* PdIn$_2$ [I4/mcm]: v2-sregTM theoretical band gap 0.00 eV
* Zr$_4$C$_2$AsSe [P$\bar{6}$m2]: r2SCAN+SOC theoretical band gap 0.00 eV
* ScPtAgIn, (110) thin film, thickness of about 12 Å, with substitution of the outermost Ag by Hg: PBEsol theoretical band gap 0.00 eV
* Mg$_4$Zr$_2$AgAu$_3$Ga$_4$ [Pm]: r2SCAN theoretical band gap 0.00 eV